Calculations on C6H6NO5P (space group Fdd2) with r2SCAN+rVV10 shifted to the HSE06 gap yield a direct absorption edge (α = 1 μm⁻¹) of 4.74 eV, a computed optical absorption onset relative to Eg of 0.03 eV, a direct absorption edge (α = 10 μm⁻¹) of 4.98 eV, a direct absorption coefficient at 589 nm of 0.00 per μm and a theoretical maximum power conversion efficiency of a 0.5 μm thick solar cell from direct absorption of 0.0 %.
Calculations on SrMgPtZn2 (space group Imm2) with r2SCAN yield a dNN(Pt–Zn) of 2.53 Å, a dNN(Mg–Pt) of 2.63 Å and a dNN(Sr–Pt) of 3.26 Å.
With r2SCAN+U+rVV10, we obtain for MnF4 (space group P4_2/mnm) a splitting between the top valence band and the next same-spin band of 0.00 eV.
Calculations on Pb2Zn3(PO4)2(TeO3)2 (space group P2_1/c) with r2SCAN shifted to the HSE06 gap yield a direct absorption edge (α = 1 μm⁻¹) of 4.96 eV, a computed optical absorption onset relative to Eg of 0.72 eV, a direct absorption edge (α = 10 μm⁻¹) of 5.30 eV, a direct absorption coefficient at 589 nm of 0.00 per μm and a theoretical maximum power conversion efficiency of a 0.5 μm thick solar cell from direct absorption of 0.0 %.
With r2SCAN, we obtain for TiAs (space group P6_3/mmc) (remark: metallic, and in good metals electrons carry most of the heat) an electronic heat conductivity λe at room temperature by the Wiedemann–Franz–Lorenz law of 20 W/m-K, a ratio of bulk to shear moduli (K/G) of 1.61, a P-wave velocity VP of 6.29 km s⁻¹, a S-wave velocity VS of 3.67 km s⁻¹, a mean sound velocity vm of 4.07 km s⁻¹, a Debye temperature θD of 468 K and a κL,min of 1.1 W/m-K.
Calculations on Cu5ScS4 (space group Immm) with r2SCAN yield an a-axis hole effective mass of 0.18 mₑ, a mh* along b of 1.1 mₑ and a mh* (∥ c) of 3.0 mₑ.
With HSE06, we obtain for KCdSn (space group Imm2) a computed electronic band gap of 0.00 eV.
Calculations on La6OsCl10 (space group P-1) with r2SCAN+rVV10 yield an electron m* at 18° relative to [111] of 2.1 mₑ, an electron m* at 16° relative to [11−1] of 3.6 mₑ and an electron m* at 12° relative to [1−10] of 5.8 mₑ.